- CH<sub>2</sub>NC(CH<sub>3</sub>)NC/Co(0001): RPBE//rev-vdW-DF2 (remark: the same calculation in rev-vdW-DF2 missed its lab check) formation energy (against CH4(g), NH3(g) and H2(g)) 7.06 eV
- low quartz (silicon dioxide), H–N defect pair (H<sub>i</sub>–N<sub>O</sub>), charge +1, spin 1/2, about C1 symmetry, nucleus: O with 2 Si at 1.58 to 1.63 Å, 2.7 Å from the atom with the most spin: r2SCAN on HSE06 geometries (remark: in a test radical the isotropic part was over 25% off the all-electron value) isotropic ¹⁷O hyperfine coupling a -3.37 MHz, axial ¹⁷O hyperfine coupling b (A∥ = a + 2b) -7.78 MHz
- aqueous conversion of [Al(C6H5O2)(H2O)4]²⁺ (octahedral, singlet, ligand bound by 1 phenolic O and 1 phenolic OH, protonated at coordinated phenolic O) to [Al(C6H5O2)(H2O)5]²⁺ (octahedral, singlet, ligand bound by 1 phenolic O, protonated at phenolic O), balanced by liquid water; ligand, in any protonation state: catecholate: PBE0-D3(BJ)/SMD//B3LYP-D4 with no outer waters (remark: not checked against measurements) standard Gibbs energy change at 25 °C 6.8 kJ/mol
- clean tungsten (110) surface, bis(cyclopentadienyl)dihydridomolybdenum adsorbed on a full inhibitor layer of (dimethylamino)trimethylsilane (bound by SiMe3(NMe2) → SiC5H14N* + ½ H2; 2.0 per nm²), surface cell area 1.48 nm²: optB88-vdW//r2SCAN+rVV10 (remark: not checked against measurements) molecular adsorption energy (negative if bound) -0.79 eV
- pyridine adsorbed on amorphous Al2O3 with 7.2 F per nm², undissociated, 0.90 molecules/nm²: ωB97M-V//r2SCAN+rVV10 (remark: not checked against measurements; one small patch, and a learned potential made the glass; the surface is metastable, as it has a lower form) adsorption energy (negative if bound) -2.08 eV
- one Ru atom on free-standing single-layer 1H-MoS<sub>2</sub> with 2 S vacancies at nearest separation across the two faces, at +6% (tensile) biaxial strain: RPBE on r2SCAN+rVV10 geometries (remark: not checked against measurements; assumes that the spin changes freely; leaving the opening costs more) barrier to pass through the sheet from where it lands 0.54 eV, barrier to pass through the sheet from its deepest site 0.76 eV
- Ni<sub>5</sub>Al<sub>3</sub> [Cmmm], Al-site Cl, the 4j Al site, with the a axis shorter than b: r2SCAN + defect scattering theory (remark: not checked against measurements) residual resistivity in the dilute limit (averaged over directions) 36.2 μΩ cm per at.%, residual resistivity in the dilute limit (along a) 28.4 μΩ cm per at.%, residual resistivity in the dilute limit (along b) 52.3 μΩ cm per at.%, residual resistivity in the dilute limit (along c) 28.1 μΩ cm per at.%
- Si<sub>32</sub>P<sub>4</sub>O<sub>74</sub> model of phosphosilicate glass with one phosphorus atom per eight silicon atoms, one HCl molecule, deepest energy well in a single cell, centered 2.96 Å from the closest atom of the undisturbed matrix, with a closest contact of 1.76 Å between H and O: r2SCAN on r2SCAN+rVV10 geometries (remark: not checked against measurements; the glass is a bond-switching model; for the intact gas, which may also react with the glass) solution energy (from the free gas, negative if bound) -0.25 eV
- gas-phase dissociative electron attachment e⁻ + SiH(NMe2)3 → SiH(NMe2)2⁻ + NMe2: B2GP-PLYP-D3(BJ)//ωB97X-D3(BJ) (remark: not checked against measurements) thermochemical threshold energy at 0 K 3.19 eV
- pristine ZrN(100) surface, etch step SF6(g) → 2 F (each on 1 Zr) + SF4 (on 1 Zr), where the SF4 is held only through its F, with no bond from its S to the surface (SF6 breaking its S-F bond), 1.36 nm² supercell: rev-vdW-DF2//r2SCAN+rVV10 (remark: not checked against measurements; its electronic state is in doubt) reaction energy (from the separated reactants to the product) -7.02 eV
- vacuum-separated HfO<sub>2</sub> (100) slab containing 6 cation planes and constructed from the antipolar orthorhombic structure (space group Pbca), 10.0 × 5.2 × 5.0 Å cell setting, -3% equibiaxial strain, adsorbate-free: r2SCAN+rVV10 (remark: not checked against measurements; it may have no barrier to the lower form; only metastable) surface energy (mean of both faces, relative to the equally strained crystal) 2.43 J/m2, energy relative to the bulk monoclinic (P21/c) phase without strain 737.2 meV per cation, energy above the lowest structure found for this film 7 meV per cation, magnitude of the difference between its faces' vacuum levels 0.00 eV
- polar orthorhombic (Pca21) ZrO2 with uncompensated vacancies on 4.69% of the O sites, stress-free, Zr32O61 cell, uniform polarization reversal with the polar and spacer layers swapping roles: r²SCAN (remark: not checked against measurements; an electronic state is unsure) energy of the reversed state relative to the start, with the dopants left in place 23.3 meV per formula unit
- atomic H adsorbed on Rh(111) precovered with 6.0 NH per nm², 1.01 nm² cell: rev-vdW-DF2 net Bader charge on the adsorbate -0.15 e, work function change on adsorption -0.03 eV, highest harmonic wavenumber of the adsorbate 1161 cm-1
- InGaZnO<sub>4</sub> (amorphous, quench rate = 270 K/ps), In atom (bonded to 5 O; 3.24 Å from the defect) at interstitial H (charge +1; as a hydroxyl; nearest metals Ga at 2.5 Å, In at 2.7 Å, Zn at 3.0 Å, In at 3.2 Å and Ga at 3.6 Å): r²SCAN (remark: not checked against measurements; a learned potential made the glass; without the cell's charged background, about 0.2 eV higher per unit of positive charge; with the core hole its sign may differ) initial-state In 1s binding-energy shift (relative to its element's mean in the defect-free film) -0.03 eV, initial-state In 1s binding-energy shift (relative to the same atom without the defect) -0.03 eV
- TaFeP [Pnma], r2SCAN structure, axes b < a < c: GGA-PBEsol ballistic conductance per area (across the (111) plane) 0.206 ×10¹⁵ S/m²
- isolated neutral Mg–P diatomic system, lowest state identified, atoms colliding head-on, vs. initial relative kinetic energy: scalar-relativistic ωB97M-V (remark: not checked against measurements) distance of closest approach (at 1000 eV) 0.377 Å, distance of closest approach (at 3000 eV) 0.231 Å